Calculated properties

We ran r²SCAN+rVV10 on rescaled PBEsol geometries on (0001) cleavage with Se replacing Co atoms at the fracture plane in cobalt metal in P6_3/mmc, hexagonal (Se coverage 4.78 atoms nm⁻² or 1 per 4 primitive 1×1 cells, no net cell charge, cleavage through a 1.98 Å interlayer gap) (remark: not checked against measurements) and found that its relaxed cleavage energy (sum over both faces) is 3.35 J/m².

We ran RPBE on rescaled r²SCAN geometries on (111) cleavage with Ga replacing Cu atoms at the fracture plane in copper in Fm-3m, cubic (Ga coverage 4.52 atoms nm⁻² or 1 per 4 primitive 1×1 cells, no net cell charge, cleavage through a 2.06 Å interlayer gap) (remark: not checked against measurements) and found that its relaxed cleavage energy (sum over both faces) is 1.936 J/m².

When decohesion between adjacent (110) planes in aluminium in Fm-3m, cubic (interlayer spacing 1.41 Å at the cleavage plane) is calculated with PBEsol on rescaled r²SCAN geometries (remark: not checked against measurements), the ideal work of separation to form two surfaces relaxed with (1×1) periodicity is 2.35 J/m², the rigid W_sep (both faces together, unrelaxed) is 2.38 J/m² and the σ_max of the rigid traction–separation curve (estimated at the r²SCAN peak position) is 12.5 GPa.